We ran HSE06 on O-site Cl in monoclinic zirconia (charge 0, spin 1/2, on the O site with 3 Zr at a mean 2.09 Å, about C1 symmetry, nucleus: Zr with 7 O at 2.06 to 2.30 Å, 3.3 Å from the atom with the most spin) (remark: not checked against measurements) and found that its quadrupole interaction constant eQV_zz/h for zirconium-91 is -20.8 MHz and its asymmetry of the EFG tensor is 0.41.

We ran HSE06 on the Hf vacancy in ordered Hf0.5Zr0.5O2 (No. 7) (polar orthorhombic phase, Hf and Zr in alternate (001) planes, charge -3, spin 1/2, about C1 symmetry, nucleus: Zr with 7 O at 2.00 to 2.31 Å, 2.14 Å from the atom with the most spin) (remark: this charge is never the stable one) and found that its quadrupole interaction constant eQV_zz/h for zirconium-91 is 22.8 MHz, its asymmetry of the EFG tensor is 0.70, its local spin population from Voronoi analysis is -0.010 electrons, its s-orbital spin population in the atom's PAW sphere is -0.003 electrons and its d-orbital spin population in the atom's PAW sphere is -0.008 electrons.